Simulation summary

Within r2SCAN meta-GGA, hexagonal Cd₂Sc [P6/mmm] (at 3 GPa) is found to have a min. optical phonon freq. at Γ (imag. as negative) of 62.19 cm-1.

GaB4N3Sb2 [R3m] was studied in PET-MAD-S 1.6 (machine-learned potential), where its min. optical phonon freq. at Γ (imag. as negative) equals -107.1 cm-1.

Within SevenNet-0 (machine-learned potential), Al4Ga2PNAs4 [C222] is found to have a min. optical phonon freq. at Γ (imag. as negative) of 68.79 cm-1.

Within rigid-ion Morse (force field), anatase-type zirconia [I4₁/amd] is found to have a min. optical phonon freq. at Γ (imag. as negative) of 193.9 cm-1.

rhombohedral antimony telluride (Sb₂Te₃) [R3̄m] (at 1 GPa) was studied in PBE+D3(BJ), where its min. optical phonon freq. at Γ (imag. as negative) equals 54.70 cm-1.

tetragonal Al₄Sr [I4/mmm] (-0.8% biaxial strain in the (100) plane) was studied in DFT-LDA, where its min. optical phonon freq. at Γ (imag. as negative) equals 48.02 cm-1.

Within CHGNet 0.3.0+D3(BJ) (machine-learned potential), trigonal WSSe [P3̄m1] (+1.5% uniaxial strain along [11-20]) is found to have a min. optical phonon freq. at Γ (imag. as negative) of 17.51 cm-1.

Within PET-OMat-S (machine-learned potential), tetragonal hafnium oxide (HfO₂) [P4₂/nmc] (+2% biaxial strain in the (001) plane, other dimensions held) is found to have a min. optical phonon freq. at Γ (imag. as negative) of -52.91 cm-1.

orthorhombic Mg₃SeTe₂ [Imm2] (+2.25% biaxial strain in the (010) plane, other dimensions held) was studied in DFT-LDA, where its min. optical phonon freq. at Γ (imag. as negative) equals 53.91 cm-1.

Within PBE+D3(BJ), romarchite (tin monoxide) (+0.8% uniaxial strain along [001]) is found to have a min. optical phonon freq. at Γ (imag. as negative) of 110.7 cm-1.

tetragonal AlGa₂Sb₃ [I4̄m2] (-1% biaxial strain in the (001) plane) was studied in MACE-MPA-0 (machine-learned potential), where its min. optical phonon freq. at Γ (imag. as negative) equals 55.75 cm-1.

hcp magnesium [P6₃/mmc] (+2% biaxial strain in the (0001) plane) was studied in r2SCAN meta-GGA, where its min. optical phonon freq. at Γ (imag. as negative) equals 139.2 cm-1.